DFT results

Within DFT-PBEsol, the (010) surface of NaO3 [Imm2] (10.8 Å film) is found to have an average DOS within approximately ±0.2 eV of the Fermi level of 0.368 states/eV per atom.

The (100) surface of PtAl3 [Pnma] (10.2 Å film) was studied in DFT-HSE06, where its average DOS within approximately ±0.2 eV of the Fermi level equals 0.311 states/eV per atom.

A 2D sheet of ZrSnSe₄ [Pmn2₁, no. 31] (2L) was studied in rVV10, where its average DOS within approximately ±0.2 eV of the Fermi level equals 0.321 states/eV per atom.

NbW₄Mo₅(110) [P4/mmm, no. 123] (8.9-Å-thick slab) was studied in DFT-PBEsol, where its average DOS within approximately ±0.2 eV of the Fermi level equals 0.777 states/eV per atom.

VIr2Zn [P4/mmm] was studied in DFT-HSE06, where its average DOS within approximately ±0.2 eV of the Fermi level equals 0.531 states/eV per atom and its mean Fermi velocity ⟨vF⟩ equals 5.947 10⁵ m/s.

Within WC, Ti₄MoNi(110) [P4/mmm, no. 123] (4.4-Å-thick slab) is found to have an average DOS within approximately ±0.2 eV of the Fermi level of 1.335 states/eV per atom.

VMo₆ [R3̄m, no. 166] was studied in DFT (LDA), where its average DOS within approximately ±0.2 eV of the Fermi level equals 0.523 states/eV per atom.

TaCo₄Al₅ [P4/mmm, no. 123] was studied in DFT-r2SCAN, where its average DOS within approximately ±0.2 eV of the Fermi level equals 0.428 states/eV per atom.